{"compound": "bare Cu(111) vs. amorphous Si3N4 (4.3 nm⁻² NH2, 4.3 nm⁻² NH)", "system": "initial uptake of tetrakis(tert-butoxo)hafnium after the inhibitor acetylacetone (enol) (100 Pa; a full layer wherever it stays), precursor supplied at 10 Pa", "method": "transition-state theory on r²SCAN+rVV10 (no better than guessing on published processes)", "remark": "this method missed its lab check on sticking probabilities; first steps on ideal surfaces, not a film's selectivity; one patch of a glass that a learned potential made; the slab has a lower form; this approach missed its lab check on selectivity; uptake on Cu(111) may be too high", "log10 of the Cu(111)/Si3N4 uptake rate ratio at 150 °C": -16.1, "log10 of the Cu(111)/Si3N4 uptake rate ratio at 250 °C": -13.5, "log10 of the Cu(111)/Si3N4 uptake rate ratio at 350 °C": -11.1}